DFT results

| crystal | system | theory | remark | ionization potential [eV] |
|---|---|---|---|---|
| Bi2SeTe2 | 2D form, two layers, parallel, Te over Bi | GGA-PBE | doubtful | 5.8 |